DFT results

| compound | space group | case | theory | remark | result |
|---|---|---|---|---|---|
| gaseous Mg(OH)(Me-amd)⁺ | - | doublet, cation of: (N,N'-dimethylacetamidinato)(hydroxo)magnesium | ωB97X-D3(BJ) | - | Mg-O distance 1.738 Å; Mg-N distance (center to ligand) 2.124 Å; N-Mg-N angle 62 degrees; N-Mg-O angle 149 degrees |
| the gas-phase dissociative electron attachment e⁻ + Te(NH2)(NHtBu) → Te(NH2) + NHtBu⁻ | - | - | ωB97M-V//ωB97X-D3(BJ) | not checked against measurements | thermochemical threshold energy at 0 K 1.39 eV |
| [Mn(HNO3)(OH)(H2O)4]²⁺ in aqueous solution | - | octahedral, quintet, ligand bound by 1 O, protonated at O; ligand, in any protonation state: nitrate | ωB97M-V/SMD//B3LYP-D4 with no outer waters | - | Wiberg bond order from Mn to the ligand's O 0.13; Wiberg bond order from Mn to hydroxide 0.67; lowest Wiberg bond order from Mn to water 0.21; highest Wiberg bond order from Mn to water 0.30 |
| zinc-blende aluminium arsenide | F-43m | zinc dopant on an aluminum site, lowest-energy configuration for each charge state | HSE | not checked against measurements | change in formation energy at a hydrostatic volume change of -1.5% (charge 0) 6 meV; change in formation energy at a hydrostatic volume change of +1.5% (charge 0) -8 meV; change in formation energy at -2% biaxial strain in the (001) plane in the most favourable orientation (charge 0) -65 meV; change in formation energy at +2% biaxial strain in the (001) plane in the most favourable orientation (charge 0) -81 meV; change in formation energy at -1% strain under uniaxial stress along [110] in the most favourable orientation (charge 0) -44 meV; change in formation energy at +1% strain under uniaxial stress along [110] in the most favourable orientation (charge 0) -24 meV |
| aminated monoclinic HfO2(001), with 3.8 bridging NH2 and 3.8 bridging OH per nm² | - | band of the O-H stretch of hydrogen-bonded OH bonded to two Hf (the lower in wavenumber of 2 such; one mode per cell) at the reacting site after the step N-H* + MoO2Cl2 → N-MoO2Cl* + HCl, 1.1 nm² cell | GGA-PBEsol | such values missed their lab check in r2SCAN+rVV10; the product may have lower forms | harmonic wavenumber 2502 cm-1 |
| the reaction HCHO* → CH2* + O* on Ru(0001) precovered with 1.9 chd per nm² | - | 1.59 nm² cell, chd: 1,3-cyclohexadiene | rev-vdW-DF2 | not checked against measurements | reaction energy (each species adsorbed separately) -1.10 eV |
| a shorted capacitor of wurtzite AlN (0001) between Ru(0001) electrodes | - | 8 cation planes thick, hcp Ru strained to fit the film, abrupt single-domain model, with 1/3 H added for each outermost cation at its top interface, polarized toward the top interface, planes counted from the interface that the polarization points away from | r2SCAN+rVV10 | not checked against measurements | density of states at the Fermi level in cation plane 1 0.0066 per eV per cation; density of states at the Fermi level in cation plane 2 0.00058 per eV per cation; density of states at the Fermi level in cation plane 3 5.9e-05 per eV per cation; density of states at the Fermi level in cation plane 4 1.7e-05 per eV per cation; density of states at the Fermi level in cation plane 5 3.8e-05 per eV per cation; density of states at the Fermi level in cation plane 6 0.00059 per eV per cation |
| initially bare GaN(10-10) with 3.0 N per nm² removed and 3 F put in place of each | - | reaction N(surface) + 3 HF(g) → 3 F(surface) + NH3(g), A = 0.99 nm² per surface cell | HSE06//r2SCAN+rVV10 | not checked against measurements | mean reaction energy (from zero up to this coverage) -3.33 eV; mean reaction energy (from 2.0 per nm² up to this coverage) -2.79 eV |
| an O vacancy near the interface of amorphous La2O3 on amorphous HfO2 | - | 1.3 Å into the amorphous HfO2 from interface 1, total charge +1, reaction: H in the O vacancy → the vacancy + H on a nearby anion | r2SCAN + harmonic transition-state theory | one path at one site in one model; only H's modes are counted; no tunnelling; not checked against measurements | kinetic isotope effect on the forward rate, hydrogen over deuterium (at 125 °C) 1.4; kinetic isotope effect on the forward rate, hydrogen over deuterium (at 400 °C) 1.4 |
| amorphous In-Ga-Zn oxide (In:Ga:Zn = 1:3:6) | - | O atom (bonded to 2 Ga and 1 Zn; 3.81 Å from the defect) at interstitial H (charge +1; as a hydroxyl; nearest metals Ga at 2.4 Å, Zn at 2.6 Å, Zn at 2.6 Å, Ga at 2.8 Å and Zn at 3.1 Å) | r²SCAN | such values missed their lab check; a learned potential made the glass | quadrupole coupling C_Q of ¹⁷O 4.23 MHz; field-gradient asymmetry η 0.59 |
| amorphous indium gallium zinc oxide with an atomic ratio of In:Ga:Zn = 2:3:1 | - | O atom (bonded to 1 In and 2 Ga; 2.97 Å from the defect) at an O vacancy (charge +2; the missing O was bonded to 1 In and 2 Ga; nearest metals Ga at 2.4 Å, In at 2.5 Å, Ga at 3.4 Å, In at 3.4 Å and Ga at 3.4 Å) | r²SCAN | not checked against measurements; a learned potential made the glass; includes a lasting rearrangement of the glass; without the cell's charged background, about 0.2 eV higher per unit of positive charge; with the core hole its sign may differ | initial-state O 1s binding-energy shift (relative to its element's mean in the defect-free film) 0.04 eV; initial-state O 1s binding-energy shift (relative to the same atom without the defect) 0.19 eV |
| rutile tin(IV) oxide | P4_2/mnm | gallium–nitrogen complex (Ga_Sn–N_O), charge -1, spin 1/2, about C2v symmetry, nucleus: Ga with 5 O at 1.98 to 2.04 Å and 1 N at 2.03 Å, part of the defect, 2.03 Å from the atom with the most spin | r2SCAN on HSE06 geometries | the sign means little, as η is near 1 | quadrupole coupling eQVzz/h of ⁶⁹Ga 16.9 MHz |